Within r2SCAN+rVV10//rev-vdW-DF2, the reaction cyclo[C(CH(CH3)2)CHCH2C(CH3)CHCH]* → cymene* + H* on Ru(10-15) (cymene: p-cymene) (remark: not checked against measurements) is found to have a ΔEr (each adsorbed species calculated separately) of -0.57 eV.

Al(CH3)3F* + MoF4* → Al(CH3)2F* + Mo(CH3)F4* on Mo(110) was studied in optB88-vdW//rev-vdW-DF2 (remark: this method puts whole depositions too far uphill; a pose with a barely broken bond is lower), where its ΔEr (each adsorbed species calculated separately) equals -0.17 eV.